| Compound | System | Method | Remark | Reaction energy (final less initial state) [eV] |
|---|---|---|---|---|
| a regular Si-O bond near the interface of HfO2/SiO2 on Si0.75Ge0.25(001) strained to Si | 0.5 Å into the amorphous SiO2 from interface 1, the upper (001) face of Si0.75Ge0.25 against SiO2, total charge 0, reaction: Si-O + NH3 → Si-NH2 + H-O | HISS | one path at one site in one model; the molecule starts bonded to another atom; may include a change elsewhere in the stack; the products have a lower arrangement; not checked against measurements | 2.44 |